DFT results

ωB97M-V with measured sublimation enthalpies predicts that the reaction MoCp(CO)2(NO)(g) + 11/3 O3(g) → Mo(s) + 7 CO2(g) + 5/2 H2(g) + 1/2 N2(g) (remark: this method missed its lab check) has a reaction enthalpy at 298 K of -33.36 eV.